Calculated properties

RhAl (Pm-3m, no. 221), under [100] uniaxial tensile stress by DFT-r2SCAN → Young's modulus (at small strain) 291 GPa